At the ωB97M-V//r²SCAN+rVV10 level, the reaction Zn(OiPr)* + F* → Zn vacancy + ZnF(OiPr)(g) at a top Zn atom (originally bonded to 5 F) on ZnF$_2$ (110) (1.65 nm² surface cell) (remark: not checked against measurements) shows an etch product desorption energy of 4.50 eV.

At the RPBE//r²SCAN+rVV10 level, the reaction ZrBr4* → Zr vacancy + ZrBr4(g) at a top Zr atom (originally bonded to 6 F; already out on the surface, 6.4 Å from its lattice site) on fluorinated ($\bar{1}$11) surface of monoclinic ZrO$_2$ with 18.0 F atoms per nm² (reconstructed surface, 1.33 nm² cell) (remark: not checked against measurements; a state may be metastable; the surface has many rebuilt forms, and lower ones may exist; the surface is metastable, as it has a lower form) shows an etch product desorption energy of 0.41 eV.

At the HSE06-D3(BJ)//r²SCAN+rVV10 level, the reaction Sn(acnac)2* + 2 F* → Sn vacancy + SnF2(acnac)2(g) (acnac = 4-iminopent-2-en-2-olate) at a top Sn atom (originally bonded to 6 F) on SnF$_4$ (001) (1.65 nm² surface cell) (remark: not checked against measurements) shows an etch product desorption energy of 4.16 eV.

At the HSE06-D3(BJ)//r²SCAN+rVV10 level, the reaction In(N2H4)* + 3 F* → In vacancy + InF3(N2H4)(g) at a top In atom (originally bonded to 6 F) on InF$_3$ (01$\bar{1}$2) (1.17 nm² surface cell) (remark: not checked against measurements) shows an etch product desorption energy of 4.78 eV.

At the rev-vdW-DF2//r²SCAN+rVV10 level, the reaction Cr(acac)2* + F* → Cr vacancy + CrF(acac)2(g) at a top Cr atom (originally bonded to 5 F) on CrF$_3$(01$\bar{1}$2) (5-fold-coordinated site) (1.27 nm² surface cell) (remark: not checked against measurements; a state may be metastable; crowded by its periodic images; includes a rearrangement of the surface; its electronic state is in doubt) shows an etch product desorption energy of 5.33 eV.

At the r²SCAN+rVV10 level, the reaction Zr(PEt3)2* + 4 F* → ZrF4(PEt3)2(g) at the added Zr atom (originally bonded to 6 F) on β-ZrF$_4$(100) carrying one extra ZrF$_4$ formula unit (1.54 nm² surface cell) (remark: not checked against measurements; a state may be metastable; crowded by its periodic images) shows an etch product desorption energy of 3.03 eV.

According to HSE06-D3(BJ)//r²SCAN+rVV10, the reaction Hf(DME)* + 4 F* → Hf vacancy + HfF4(DME)(g) (DME = 1,2-dimethoxyethane) at a top Hf atom (originally bonded to 6 F) on HfF$_4$ (100) (1.52 nm² surface cell) (remark: not checked against measurements) has an etch product desorption energy of 3.61 eV.

At the ωB97M-V//r²SCAN+rVV10 level, the reaction Ga(C2H5)2* + F* → Ga vacancy + GaF(C2H5)2(g) at a top Ga atom (originally bonded to 5 F) on GaF$_3$ in the amorphous phase (1.39 nm² surface cell) (remark: not checked against measurements; a state may be metastable; one site of one small amorphous model) shows an etch product desorption energy of 2.54 eV.